[LAK] Al₂Ge₂La [P3̄m1, trigonal], antimony at the germanium position, 1 in 12 (remark: doubtful: it includes the strain energy of another functional's geometry): substitution energy = 0.49 eV
[TPSS] silicon carbide [Cmc2₁, orthorhombic], boron at the carbon position (site 1 of 2), under +2% of biaxial strain in the (11-20) plane, 1 in 16 (remark: doubtful: it includes the strain energy of another functional's geometry): substitution energy = 2.08 eV
[DFT (PBEsol)] Be₃CdSSe₃ [R3m, rhombohedral], antimony at the sulfur position, 1 in 4: substitution energy = 3.13 eV
[r2SCAN+D3(BJ)-ATM] PdPtSi₂ [Pmc2₁, orthorhombic], bismuth at the silicon position (next to 4 Pd, 2 Pt and 2 Si), 1 in 16 (remark: doubtful: it includes the strain energy of another functional's geometry): substitution energy = 2.08 eV
[vdW-DF-cx] Ge₄Si₃Sn [P4̄3m, cubic], antimony at the tin position, 1 in 4 (remark: doubtful: it includes the strain energy of another functional's geometry): substitution energy = 0.67 eV
[PET-MAD-S 1.6 (machine-learned potential)] CuPt-ordered AsGa₂Sb [R3m, rhombohedral], silicon at the arsenic position, 1 in 7: substitution energy = 0.94 eV
[vdW-DF-C09] CaO₂Zn [P3m1, trigonal], copper at the calcium position (site 1 of 3), 1 in 12 (remark: doubtful: it includes the strain energy of another functional's geometry): substitution energy = 5.56 eV
[PW91] As₂K₂S₆Sn [P3̄, trigonal], magnesium at the arsenic position, 1 in 6 (remark: doubtful: it includes the strain energy of another functional's geometry): substitution energy = -0.51 eV
[rev-vdW-DF2] TiNbAl6 [P4/mmm], Zn substituting for Al (next to 8 Al and 4 Nb), 1 in 24 (remark: doubtful: it includes the strain energy of another functional's geometry): substitution energy = 0.48 eV
[PET-OMat-S (machine-learned potential)] Al₂CoCu [P4/mmm, tetragonal], silicon at the aluminum position, 1 in 16: substitution energy = 0.48 eV
[MACE-MPA-0 (machine-learned potential)] GeO₈Sn₃ [Cmmm, orthorhombic], antimony at the tin position (site 2 of 2), 1 in 6: substitution energy = 1.04 eV
[DFT (PBE)] O₄SbSc [Cmmm, orthorhombic], manganese at the scandium position, 1 in 4 (remark: doubtful): substitution energy = 4.97 eV
[SevenNet-0 (machine-learned potential)] Al₂Co₂Ga [P3m1, trigonal], copper at the aluminum position (6-fold site), 1 in 12: substitution energy = 1.71 eV
[DFT (PBE)] CNbTa [P3m1, trigonal], chromium at the niobium position, 1 in 9 (remark: doubtful: it includes the strain energy of another functional's geometry): substitution energy = 1.29 eV
[DFT (PBEsol)] GeSn [P4/nmm, tetragonal], arsenic at the germanium position, 1 in 16 (remark: doubtful: it includes the strain energy of another functional's geometry): substitution energy = -0.26 eV
[optB86b-vdW] ScOs2 [P63/mmc], Hf substituting for Sc, 1 in 12 (remark: doubtful: it includes the strain energy of another functional's geometry): substitution energy = -0.01 eV